intermetallic TaRhNiZn in I-4m2 by DFT-PBEsol => elastic constant C13 189.6 GPa, elastic constant C33 337.1 GPa, elastic constant C44 99.87 GPa, Hill-averaged Poisson ratio 0.364
Ta2WMoS8 (tantalum tungsten molybdenum sulfide) in P3m1, neutral W on the Ta site (site 1 of 2), 48-atom supercell, referenced to the pure elements by rVV10 => formation energy 0.70 eV
Ca4LaSe5 (calcium lanthanum selenide) in I4/mmm, neutral Se vacancy (next to 6 Ca), 30-atom supercell, referenced to the pure elements by r2SCAN+SOC => formation energy 5.17 eV
Cu7GaAl4 in P-1, (001) surface, 12.6 Å film by PET-OMat-S (machine-learned potential) => surface energy γ 0.98 J/m2
Zr2Ti2N3 (zirconium titanium nitride) in C2/m, (001) face, d_slab = 10.2 Å by DFT-HSE06 => WF 3.50 eV
Sn3S2Se4 in C2/m, sheet, 2 layers by HSE06@PBE => E_vac − E_VBM 6.55 eV
intermetallic Ag2Al3 in R-3m, neutral Xe at an interstitial site, Al-rich case, periodic cell with 35 atoms by DFT-r2SCAN => formation energy 8.70 eV
intermetallic Nb6MoCr in I4/mmm, Mn at the Cr position, site fraction 1/4 by vdW-DF2 (remark: doubtful: it includes the strain energy of another functional's geometry) => substitution energy -0.41 eV